* ScF₃(100) (5-fold-coordinated site), top Sc atom (originally bonded to 5 F) carrying 1 Br (the surface has 1 F fewer), cell area 1.62 nm²: r2SCAN+rVV10 atoms-in-molecules (AIM) Bader charge of Sc 2.25 e, Sc atom outward displacement 0.01 angstrom, shortest scandium–surface bond length 1.98 angstrom, number of remaining Sc–surface bonds 5